Simulation summary

- yavapaiite-type MoBaP2O8, +2% isotropic strain within the (001) plane: PBEsol (remark: doubtful) electronic density of states near the Fermi level (within about 0.4 eV) 0.235 states/eV per atom, spin polarization around the Fermi energy 98.78 %
- GaBAsSb [P3m1, #156]: LDA (remark: doubtful: the cell is unstable against strain in DFT) elastic constant C11 135.1 GPa, elastic constant C12 63.77 GPa, elastic constant C13 40.15 GPa, elastic constant C33 97.43 GPa, elastic constant C44 -16.53 GPa